Calculated properties

In2Ga2As3Sb (P3m1) by PBEsol => cell volume per atom 26.9 Å^3/atom
Sb₄SSe₂Te₃ (Cm), +1% biaxial strain parallel to (001) by PET-OMAD-S+D3(BJ) (machine-learned potential) => strain energy per atom 0.911 meV per atom, mean biaxial stress (tension positive) 0.518 GPa
NaSbO₃ (Cmcm) by MACE-MPA-0 (machine-learned potential) (remark: without LO-TO splitting) => maximum zone-center phonon frequency (no LO-TO splitting) 775 1/cm
In₂PAs (Pm) by PET-OMat-S (machine-learned potential) => lowest ω_opt(Γ) (< 0 if imaginary) 41.20 1/cm
NbW (Cmmm) by r2SCAN (remark: doubtful: it includes the strain energy of another functional's geometry) => energy difference ΔE with respect to the Cmme phase 0.380 meV per atom
Sr₂ZrHfO₆ (I4/m), -1.5% biaxial strain parallel to (110) by PET-OMat-S (machine-learned potential) => cell volume per atom 13.7 Å^3/atom
FeSO₃F (P2₁/c) by PBE+U => cell volume per atom 12.9 Å^3/atom
CoAgSi2 (Pmn21) by MACE-MPA-0 (machine-learned potential) => lowest ω_opt(Γ) (< 0 if imaginary) 80.68 1/cm